With HSE06 on r2SCAN geometries, we obtain for an O atom (bonded to 2 In and 2 Zn; 3.32 Å from the defect) at interstitial H (charge -1; as a hydroxyl; nearest metals Zn at 2.5 Å, In at 2.7 Å, In at 2.7 Å, Zn at 3.1 Å and In at 3.3 Å) in amorphous InGaZnO4 of low density (5.24 g/cm³) (remark: such values missed their lab check; a learned potential made the glass; it may ionize in a larger cell; metals trap two of the electrons, and in HSE06 such forms are almost never as stable as charge +1; includes a lasting rearrangement of the glass) a ¹⁷O QCC (C_Q) of 4.17 MHz.